Computed values

Within r²SCAN+rVV10, Ta(NtBu)(NEt2)3 adsorbed on chlorinated rutile TiO2(110), with 2.6 terminal Cl and 2.6 bridging Cl per nm² (coverage 0.44 per nm², intact) (remark: the gap nearly closes, so it's sensitive to the cell and method) is found to have a d_min(H_ads···Ti_surf), nonbonded of 2.93 Å and a maximum change in Ta–N bond length upon adsorption of 0.017 Å.